At the r2SCAN molecular dynamics level, the recoil ejection of AlF3 from the surface of fluorinated α-phase Al$_{2}$O$_{3}$(1-102), 8.2 terminal and 8.2 bridging fluorine atoms per square nanometre (Al at z$_{top}$ − 1.57 Å (z$_{top}$ = highest atom), AlF$_{3}$ kicked as one unit along the outward normal with its shared ligands, bonded to the surface via 3 Al-O and 4 F-Al, A = 1.22 nm², T = 0 K, 9.952 eV recoil, single trajectory) (remark: may be off, as the trajectory didn't conserve energy well) shows a kinetic energy of the AlF3 along the normal (at 12.6 fs) of 7.61 eV, a kinetic energy of the AlF3 along the normal (at 24.73 fs) of 4.87 eV, a kinetic energy of the AlF3 along the normal (at 42.53 fs) of 2.89 eV, a kinetic energy of the AlF3 along the normal (at 62.77 fs) of 1.96 eV, a kinetic energy of the AlF3 along the normal (at 89.35 fs) of 1.20 eV and a kinetic energy of the AlF3 along the normal (at 121.43 fs) of 0.91 eV.